DFT results

crystal & symmetry & system & functional & remark & result \\
\hline
LaNi2Ag3 & P6/mmm & - & vdW-DF2 & - & N(E) within ~0.4 eV of EF 0.499 states/eV per atom \\
cubic Ca3PCl3 & - & - & vdW-DF2 & - & K0 40 GPa \\
BaNiSn & P213 & - & PET-OMat-S (machine-learned potential) & - & mean atomic volume 28.6 Å³ per atom \\
Ba3RhC3N3 (0001) & P63/m & 5.7 Å thick layer & HSE06 & doubtful: it includes the strain energy of another functional's geometry & surface energy per unit area 0.50 J/m² \\
Mo9PtNiCu & P4mm & - & r²SCAN & - & unit-cell edge length a 3.900 Å; lattice constant c 11.63 Å \\
CaMnIrGe2 (100) & I-4m2 & 8.0 Å thick layer & PBEsol+DMFT & - & largest lasting magnetic moment of any d shell in the paramagnetic regime 3.488 μB; largest instantaneous d-shell moment m_inst 3.630 μB \\
ordered AuBr0.5I0.5 & Cmme & neutral I_i, supercell of 32 atoms & optPBE-vdW & - & calculated maximum bandgap in the neighbourhood of the Fermi energy 1.287 eV; calculated energy separation between the highest filled and lowest empty states 0.000 eV \\
W2S2SeTe & Cm & sheet, 1 layer & PET-OMat-S+D3(BJ) (machine-learned potential) & - & heat of formation -0.52 eV/atom \\
AuCu & R-3m & - & optPBE-vdW & - & N(E) within ~0.4 eV of EF 0.308 states/eV per atom \\
Ga5Al3N8 & R3m & - & PBE0 & - & calculated maximum bandgap in the neighbourhood of the Fermi energy 4.197 eV; calculated energy separation between the highest filled and lowest empty states 4.197 eV \\
GaAl2N2P & P3m1 & (11-20) surface, 8.3 Å film & HSE06 & doubtful: it includes the strain energy of another functional's geometry & surface energy per unit area 0.69 J/m² \\
hafnium molybdate (HfMo2O8) & C2/m & - & HSE06+D3(BJ) & - & calculated band gap Eg 4.45 eV \\
ordered TiPtGe0.5Si0.5 & R3m & neutral Pt_Si (site 1 of 2), relative to the pure elements, supercell of 48 atoms & r²SCAN & - & ΔEf 2.56 eV \\
In2GaSb3 & P21 & neutral O_i, relative to the pure elements, supercell of 24 atoms & mBEEF & doubtful: it includes the strain energy of another functional's geometry & ΔEf -1.64 eV \\
Mg2C & Fm-3m & Pd substituting for Mg, 6.25% Pd & PBEsol+DMFT & - & largest lasting magnetic moment of any d shell in the paramagnetic regime 0.042 μB; largest instantaneous d-shell moment m_inst 0.554 μB \\
Na3Ca2BiO6 (001) & Fddd & 14.9 Å thick layer & LAK & - & calculated band gap Eg 2.16 eV \\